| compound | space group | system | theory | density of states within about 0.4 eV of the Fermi level [states/eV per atom] |
|---|---|---|---|---|
| Ge5Si2C | Pm, monoclinic | Al-on-Ge substitution (site 4 of 5), 10% Al-doped | r2SCAN | 0.171 |
| hexagonal TiB2 | - | - | WC | 0.138 |